When C18H10Cl2O2S2 (P-1) is calculated with r²SCAN+D3(BJ) (remark: doubtful), the average electron effective mass is 5.50 m_0.
We ran r²SCAN on CrLa3O9Re (P-1, triclinic) and found that its theoretical k-mesh bandgap (can be wider than the actual bandgap, values under 0.1 eV given as 0) is 0.52 eV.